[DFT-r2SCAN] Na4RuIr3Ge4 [P-42m]: compression modulus = 54 GPa